[DFT-HSE06] KSbO2 in No. 15, (001) surface, 9.2 Å film: calculated direct gap Eg,dir = 3.026 eV
[DFT-r2SCAN] PbCdSeTe in No. 160, neutral vacancy on the Te sublattice, 28-atom cell, from the pure elements: energy of formation = 1.88 eV